DFT results

GaIn2Sc2N5 [R3m], -0.5% isotropic strain within the (0001) plane | DFT-PBEsol | theoretical E_gap 0.92 eV
PbGeSi2O8 [P3m1] | AM05 | average electron effective mass 0.55 m_0
GaNdGe [P-6m2] | MACE-MPA-0 (machine-learned potential) (remark: not the ground state) | compression modulus 71 GPa
GeSi2 [C2/m], [100] axis strained uniaxially by +1.2% | DFT-PBEsol | longest Si–neighbour distance in the first coordination sphere 2.413 Å | strain averaged over the two transverse directions -0.217 %
Al3P2As [P3m1], +1% uniaxial deformation along [0001], cell otherwise fixed | DFT-PBEsol | total energy per atom referenced to zero strain 0.987 meV atom⁻¹ | uniaxial stress (+ tensile, − compressive) 1.552 GPa
MoW2S4Se2 [Cm] | DFT-PBE | theoretical minimum vertical band gap 1.542 eV
Ca2H2ClBr [P4mm], -2% isotropic strain within the (001) plane | PBE+D3(BJ) | cell volume per atom 17.5 Å^3/atom
Ge5SiN8 [Pm], +3.6% shear strain between [010] and [001] | DFT-PBE | average distance from each atom to its closest neighbor 1.818 Å | minimum distance from Si to its nearest neighbors 1.748 Å | longest Si–neighbour distance in the first coordination sphere 1.799 Å
NbTaP2 [Pmm2], [010] axis strained uniaxially by -2% | MACE-MPA-0 (machine-learned potential) | total energy per atom referenced to zero strain 5.982 meV atom⁻¹ | uniaxial stress (+ tensile, − compressive) -6.214 GPa
GaInNSb [Pmm2] | AM05 | DOS near EF (about ±0.2 eV) 0.291 states/eV per atom | mean Fermi velocity ⟨vF⟩ 7.435 10⁵ m/s
diamond-cubic Ge | PBE0 | theoretical minimum vertical band gap 0.763 eV
In3Mg5 [P3m1] | DFT-PBEsol | E_form -0.03 eV/atom
SiO2 [Ima2], +1% isotropic strain within the (001) plane | PBE+D3 (remark: doubtful) | orientationally averaged effective hole mass (harmonic average) 3.663 m_0
TiZrO4 [I-4m2], +2% isotropic strain within the (001) plane | DFT-PBE | strain perpendicular to the (001) plane -2.447 %
TaTiC2 [R-3m] | LDA (VWN) | DOS near EF (about ±0.2 eV) 0.296 states/eV per atom | mean Fermi velocity ⟨vF⟩ 6.758 10⁵ m/s
BiScO2Se [I4mm] | PW91 | theoretical E_gap 1.26 eV
Zn2SSe [P-4m2], +1.6% isotropic strain within the (110) plane | revPBE+D3 | total energy per atom referenced to zero strain 2.266 meV atom⁻¹ | average in-plane normal stress (+ tensile, − compressive) 0.958 GPa
AlSc2N3 [Immm] | DFT-PBEsol (remark: doubtful) | average electron effective mass 0.30 m_0
Ti2CaBaO6 [Amm2], keeping the BaSrTi2O6 lattice | DFT-PBEsol | orientationally averaged effective hole mass (harmonic average) 1.237 m_0
MgY2S4 [P-6m2] | DFT-PBE (remark: without LO-TO splitting) | highest-frequency Γ mode without LO–TO splitting 428 cm^-1
Ga3InSb4 [R3m] | DFT-PBE (remark: doubtful) | polycrystalline shear modulus in the Voigt-Reuss-Hill approximation 22.12 GPa | E_VRH 56.41 GPa | elastic stiffness c11 70.71 GPa | elastic stiffness c12 29.68 GPa | elastic stiffness c13 22.40 GPa | elastic stiffness c33 85.73 GPa
AlGaN2 [P3m1] | DFT-PBE | orientationally averaged effective hole mass (harmonic average) 0.664 m_0
GeSi7C8 [Pm] | DFT-PBEsol | compression modulus 218 GPa
AlCd2Ni [Pm] | MACE-MPA-0 (machine-learned potential) | lowest optical phonon frequency at Γ (imaginary shown as negative) 53.49 cm^-1
Zn2HgSe3 [Immm] | DFT-PBEsol | cell parameter a 3.811 Å | unit cell dimension b 5.403 Å | length of lattice vector c 11.61 Å | mass per unit volume 7.897 g/cm³ | average distance from each atom to its closest neighbor 2.625 Å | minimum distance from Se to its nearest neighbors 2.586 Å
MgHgIn4S8 [F-43m], +4.5% biaxial strain in the (110) plane, other dimensions held | hybrid DFT (HSE06) | theoretical minimum vertical band gap 1.426 eV
ZrSe2, sheet | DFT (LDA) | theoretical E_gap 0.42 eV
InAl2N3 [P-3m1], +2% isotropic strain within the (0001) plane | GW (G0W0@PBE) | theoretical E_gap 2.92 eV
Y2O3 [Pbcn], keeping the In2O3 lattice | HSE06@PBE | theoretical E_gap 6.32 eV; vs experimental value: unstrained Y2O3 (cubic, Ia-3): band gap 5.6 eV
In2Sc2YN5 [Imm2], +1.6% isotropic strain within the (001) plane | DFT-PBE | theoretical E_gap 1.29 eV
BiMnSbTe4, sheet | SCAN | largest local magnetic moment (spin contribution) 4.257 μB
MoSi2-type Ti2Pd [I4/mmm] | PET-OMat-S (machine-learned potential) (remark: doubtful: it includes the strain energy of another functional's geometry) | E_form -0.45 eV/atom